compound & system & theory & remark & result \\
\hline
amorphous InGaZnO4 of low density (5.53 g/cm³) & O atom (neighbours Zn at 1.88 Å (which has 3 O), Ga at 1.89 Å (4 O), Zn at 2.07 Å (4 O), Zn at 2.09 Å (4 O); 2.21 Å from the defect) at an O vacancy (charge +2; the missing O was bonded to 2 Ga and 3 Zn; nearest metals Zn at 2.1 Å, Ga at 2.2 Å, Zn at 2.4 Å, Zn at 2.4 Å and Ga at 2.8 Å) & HSE06 on r2SCAN geometries & such values missed their lab check; a learned potential made the glass; includes a lasting rearrangement of the glass & ¹⁷O quadrupolar coupling constant C_Q 1.91 MHz; η$_{Q}$ 0.83 \\
α-cristobalite SiO$_{2}$(101) surface with 2.4 OSi(CH3)3 and 2.4 OH groups per nm² & reacted N2O (turned into CH3N2O (with CH3 from the slab, on Si)), coverage 0.61 per nm² & r2SCAN on r2SCAN+rVV10 geometries & one of several forms of this termination; other products may be lower & ΔVL on adsorption with respect to the adsorbate-free substrate 0.16 eV \\